First-principles data

PET-OMat-S (machine-learned potential) predicts that NbLiTeO6 in R3, #146 has a C44 of 112.0 GPa, a νH of 0.184, a vL (polycrystal) of 6.789 km s⁻¹, a shear sound speed (polycrystalline) of 4.224 km s⁻¹ and a θD^el of 607.8 K.
SevenNet-0 (machine-learned potential) predicts that Nb2TaSi2C5 in P3m1, #156 has a C44 of 41.14 GPa, a νH of 0.372, a vL (polycrystal) of 6.888 km s⁻¹, a shear sound speed (polycrystalline) of 3.113 km s⁻¹ and a θD^el of 447.7 K.
MACE-MPA-0 (machine-learned potential) predicts that SnCdCuAgTe4 in I-4, #82 has a C44 of 17.65 GPa, a νH of 0.350, a vL (polycrystal) of 3.072 km s⁻¹, a shear sound speed (polycrystalline) of 1.474 km s⁻¹ and a θD^el of 153.8 K.
HSE predicts that AlCuPtZr in F-43m, #216 has a C44 of 48.04 GPa, a νH of 0.397, a vL (polycrystal) of 4.651 km s⁻¹, a shear sound speed (polycrystalline) of 1.924 km s⁻¹ and a θD^el of 257.8 K.
PET-OMat-S (machine-learned potential) predicts that SnBe2GeAs4 in I-4, #82 has a C44 of 51.82 GPa, a νH of 0.225, a vL (polycrystal) of 4.924 km s⁻¹, a shear sound speed (polycrystalline) of 2.934 km s⁻¹ and a θD^el of 347.5 K.
EAM (force field) gives Al6CuAg in P4/mmm, #123 a C44 of 43.42 GPa, a νH of 0.348, a vL (polycrystal) of 5.920 km s⁻¹, a shear sound speed (polycrystalline) of 2.859 km s⁻¹ and a θD^el of 378.7 K.
MACE-MPA-0 (machine-learned potential) gives CuNi2Zr in P4/mmm, #123 a C44 of 55.81 GPa, a νH of 0.353, a vL (polycrystal) of 5.168 km s⁻¹, a shear sound speed (polycrystalline) of 2.466 km s⁻¹ and a θD^el of 342.1 K.
PBEsol+D3(BJ) predicts that HInSe2 in R3m (remark: doubtful) has a C44 of -3.23 GPa.